Computed values

Crystal  System  Theory  Result
polar orthorhombic (Pca21) ZrO2 with Te on 3.12% of the cation sites  stress-free, one quasi-random Zr31TeO64 cell  r2SCAN+rVV10  mean atomic charge of Te from Bader analysis 2.48 e; mean atomic charge of Zr from Bader analysis 2.69 e; mean atomic charge of O from Bader analysis -1.34 e
monoclinic P21/c Hf₀.₅Zr₀.₅O₂ doped with 3.12% Te on the cation sites  zero stress, one Zr₁₆Hf₁₅TeO₆₄ special quasirandom structure (SQS)  r2SCAN+rVV10  mean atomic charge of Te from Bader analysis 2.50 e; mean atomic charge of Hf from Bader analysis 2.72 e; mean atomic charge of Zr from Bader analysis 2.69 e; mean atomic charge of O from Bader analysis -1.35 e